DFT results

non-crystalline As31Ga18Se51 / r2SCAN+rVV10 (remark: a learned potential made the glass) / density: 4.642 g/cm³ / Young's modulus: 25.0 GPa / mean coordination: 2.85 / mean bond length: 2.439 Å / formation energy: -0.263 eV/atom
non-crystalline Ta0.56Al0.34Hf0.1O2.11 / r2SCAN+rVV10 (remark: a learned potential made the glass) / density: 6.645 g/cm³ / Young's modulus: 109 GPa / mean coordination of the cations: 5.25 / mean bond length: 1.925 Å / formation energy: -3.14 eV/atom
amorphous Si95Zr5 oxynitride with 71% N / r2SCAN+rVV10 (remark: a learned potential made the glass) / density: 3.084 g/cm³ / Young's modulus: 202 GPa / mean coordination of the cations: 4.10 / mean bond length: 1.749 Å / formation energy: -1.57 eV/atom
non-crystalline Ta0.5Ti0.22Ge0.2Nb0.08O2.29 / r2SCAN+rVV10 (remark: a learned potential made the glass) / density: 5.798 g/cm³ / Young's modulus: 76.2 GPa / mean coordination of the cations: 5.17 / mean bond length: 1.905 Å / formation energy: -2.80 eV/atom
non-crystalline Ta0.69Ti0.31O2.345 / r2SCAN+rVV10 (remark: a learned potential made the glass) / density: 6.767 g/cm³ / Young's modulus: 96.6 GPa / mean coordination of the cations: 5.72 / mean bond length: 1.956 Å / formation energy: -3.10 eV/atom
a-B25Co13Fe48Si14 / DFT-r2SCAN (remark: a learned potential made the glass) / density: 6.831 g/cm³ / mean coordination: 11.6 / mean bond length: 2.408 Å / formation energy: -0.0594 eV/atom
non-crystalline Ti0.71Ta0.29O2.145 / r2SCAN+rVV10 (remark: a learned potential made the glass) / density: 5.250 g/cm³ / Young's modulus: 105 GPa / mean coordination of the cations: 5.54 / mean bond length: 1.938 Å / formation energy: -3.20 eV/atom
non-crystalline Ge24Te76 / a learned potential / density: 5.338 g/cm³ / number density: 28.10 atoms/nm³ / mean coordination: 2.637
non-crystalline Sn0.71Ga0.16Zn0.13O1.79 / r2SCAN+rVV10 (remark: a learned potential made the glass) / density: 6.239 g/cm³ / Young's modulus: 114 GPa / mean coordination of the cations: 5.47 / mean bond length: 2.034 Å / formation energy: -1.75 eV/atom
non-crystalline Hf0.7Zn0.3O1.7 / r2SCAN+rVV10 (remark: a learned potential made the glass) / density: 8.689 g/cm³ / Young's modulus: 130 GPa / mean coordination of the cations: 5.85 / mean bond length: 2.082 Å / formation energy: -3.24 eV/atom
non-crystalline Ta0.6Hf0.31Al0.09O2.255 / r2SCAN+rVV10 (remark: a learned potential made the glass) / density: 7.993 g/cm³ / Young's modulus: 115 GPa / mean coordination of the cations: 5.88 / mean bond length: 2.010 Å / formation energy: -3.24 eV/atom
non-crystalline Y0.53Lu0.27Hf0.2O1.6 / r2SCAN+rVV10 (remark: a learned potential made the glass) / density: 7.091 g/cm³ / Young's modulus: 118 GPa / mean coordination of the cations: 6.12 / mean bond length: 2.235 Å / formation energy: -3.77 eV/atom
non-crystalline Al0.59Sr0.41O1.295 / r2SCAN+rVV10 (remark: a learned potential made the glass) / density: 3.618 g/cm³ / Young's modulus: 79.8 GPa / mean coordination of the cations: 5.06 / mean bond length: 2.199 Å / formation energy: -3.25 eV/atom
amorphous Si92Sr8 oxide / r2SCAN+rVV10 (remark: a learned potential made the glass) / density: 2.405 g/cm³ / Young's modulus: 65.2 GPa / mean coordination of the cations: 4.16 / mean bond length: 1.735 Å / formation energy: -3.00 eV/atom
non-crystalline SiOxNy (N/(N+O) = 0.28) / r2SCAN+rVV10 (remark: a learned potential made the glass) / density: 2.543 g/cm³ / Young's modulus: 118 GPa / mean coordination of the cations: 3.98 / mean bond length: 1.664 Å / formation energy: -2.32 eV/atom
non-crystalline Al0.74Si0.26O1.63 / r2SCAN+rVV10 (remark: a learned potential made the glass) / density: 2.899 g/cm³ / Young's modulus: 126 GPa / mean coordination of the cations: 4.44 / mean bond length: 1.771 Å / formation energy: -3.12 eV/atom